Q: What does r²SCAN give for a N-for-C substitution (N_C) (next to 3 Nb and 2 Ta) in hexagonal ordered Ta0.5Nb0.5C (space group P-6m2) (1 in 16)?
A: The substitutional energy is -1.09 eV.